rock-salt PbSe [Fm-3m], Mn on Pb's site by HSE06 → nearest-neighbour distance d_NN of Mn (neighbour: Se), charge 0 2.71 Å, Mn off-site displacement, q = 0 0.04 Å